First-principles data

Formula; Space group; System; Functional; Remark; Result
Hf3ZrGaSi; C2; -; DFT (PBEsol); -; "N(E) within ~0.4 eV of E_F 0.780 states/eV per atom; G_H 81.33 GPa; aggregate Young's modulus Y (VRH) 202.7 GPa; Γ-point frequency of the computational cell's topmost phonon branch 318.5 cm-1; mixing energy relative to Zr4GaSi and Hf4GaSi in the I422 structure 2.105 meV/atom; Voigt-Reuss-Hill Poisson ratio ν_VRH 0.246"
CaPd12Sn3; P4/mmm; Pb substituting for Sn (site 2 of 2), 1 in 6; r2SCAN meta-GGA; -; substitutional energy 0.7 eV
SrInAlTe4; P4/nbm; (100) slab, 12.4 Å thick; TM; -; calculated min. direct gap 1.531 eV
Sr2CaAg6; P6/mmm; -; SCAN+rVV10; -; N(E) within ~0.2 eV of E_F 0.344 states/eV per atom
CdSbI; P21/m; -; SevenNet-l3i5+D3(BJ) (machine-learned potential); doubtful: it relaxed to a cell whose proportions differ from the given one's by over 8%; "G_H 5.67 GPa; aggregate Young's modulus Y (VRH) 15.21 GPa; Voigt-Reuss-Hill Poisson ratio ν_VRH 0.341"
Ga2Al5As7; R3m; neutral Al_Ga defect (site 1 of 2), 42-atom supercell, referenced to the pure elements; DFT (PBEsol); -; defect formation energy -0.2 eV
TiNbMo2; Fm-3m; -; DFT (PBEsol); -; average volume per atom 16 Å^3/atom
CsTlCu2Cl4; I222; (100) slab, 7.4 Å thick; DFT (PBEsol); -; calculated band gap 3.0 eV
BaMo3Se3; P63/m; -; TPSS; -; N(E) within ~0.4 eV of E_F 0.504 states/eV per atom
HfZr3WC5; R3m; Nb_Hf defect, site fraction 1/4; HSE06 hybrid DFT; doubtful: the cells may differ in a second way, such as a distortion that only some of them made, so their differences needn't come from the stated change; N(E) within ~0.4 eV of E_F 0.142 states/eV per atom
MgRhSb; F-43m; (110) slab, 6.6 Å thick; HISS; -; N(E) within ~0.2 eV of E_F 0.368 states/eV per atom
GeSiC3; Cm; P substituting for C (site 6 of 6), 1 in 18; r2SCAN meta-GGA; -; substitutional energy -0.6 eV
Sn4GeSi7; Cm; neutral V_Si defect (site 2 of 7), 36-atom simulation cell; r2SCAN meta-GGA; doubtful: a label or description may not fit the structure that was computed; mean outward displacement of first-shell atoms from the defect site -0.484 Å
HfWTi2O8; Cmmm; -; PBEsol+U; -; N(E) within ~0.4 eV of E_F 0.469 states/eV per atom
marcasite-type NiSe2; Pnnm; Co_Ni defect, site fraction 1/8; SevenNet-l3i5 (machine-learned potential); -; substitutional energy -0.2 eV
Mg2La8Ag4ZnCu; P2/m; -; HSE06 hybrid DFT; -; calculated band gap 0.0 eV
Fe2CoNi4; I4/mmm; -; r2SCAN+rVV10; -; "N(E) within ~0.2 eV of E_F 0.931 states/eV per atom; spin polarisation near the Fermi level -68.97 %; highest spin magnetic moment among all atomic sites 2.896 μB"
Mg9Si5; P63/m; Mn substituting for Si (site 3 of 3), 1 in 10; DFT-LDA; doubtful: it includes the strain energy of another functional's geometry; substitutional energy 3.1 eV
MgY2Rh3; P-3m1; (10-10) slab, 4.0 Å thick; r2SCAN meta-GGA; doubtful; N(E) within ~0.2 eV of E_F 0.508 states/eV per atom
Zr2RuGe2; P4/mbm; -; r2SCAN+rVV10; -; N(E) within ~0.4 eV of E_F 0.386 states/eV per atom
Pd2P; Fm-3m; Cu_Pd defect, site fraction 1/16; PET-OMat-S (machine-learned potential); -; substitutional energy 0.7 eV
CuGaAl; P4/nmm; (100) slab, 16.3 Å thick; SevenNet-0 (machine-learned potential); -; γ_surf 0.8 J m⁻²
FeB-type TiSi; Pnma; (110) slab, 9.5 Å thick; MGGAC; -; workfunction 4.1 eV
HfTiCoIn; P4mm; (110) slab, 8.4 Å thick; r2SCAN meta-GGA; doubtful; net magnetic moment μ 0.0 μB per atom